Computed values

product complex of the gas-phase silylation Cu(dmap)2 + SiHCl3 → Cu(SiCl3)(dmap) + Hdmap, doublet; Hdmap: 1-dimethylamino-2-propanol, dmap: 1-dimethylamino-2-propoxide by PBE0-D3(BJ)//ωB97X-D3(BJ) (remark: not checked against measurements) -> enthalpy at 298 K relative to the separated reactants -41.6 kJ/mol
reactant-side complex (gas-phase ligand exchange, SiF(CH3)3 + Al(CH3)3 → Si(CH3)4 + Al(CH3)2F), singlet spin state by r2SCAN-D4//ωB97X-D3(BJ) (remark: not checked against measurements) -> enthalpy at 298 K relative to the separated reactants -51.6 kJ/mol
intermediate of the gas-phase silylation Ir(Me-amd)(CO)2 + Si2H6 → Ir(SiH3)(CO)2 + SiH3N(C(CH3)(NCH3))(CH3), singlet, whose only reacting bonds are the old Ir-N and the new Ir-Si; Me-amd: N,N'-dimethylacetamidinate by PBE0-D3(BJ)//ωB97X-D3(BJ) (remark: not checked against measurements) -> enthalpy at 298 K relative to the separated reactants -98.6 kJ/mol
the reactant complex of the gas-phase abstraction Ru(cod)(CO)3 + NH2 → Ru(cyclo[CH2CH2CHCHCH2CHCHCH])(CO)3 + NH3, doublet; cod: 1,5-cyclooctadiene by PBE0-D3(BJ)//ωB97X-D3(BJ) (remark: not checked against measurements) -> enthalpy at 298 K relative to the separated reactants -11.0 kJ/mol